Within r2SCAN+rVV10, Li5Sr2Al5 (P-6m2) is found to have a volume of 22 Å³/atom.
The (110) face of ZnSiBi2 (I-42d, tetragonal) was studied in r2SCAN+rVV10, where its surface energy equals 0.6 J/m2.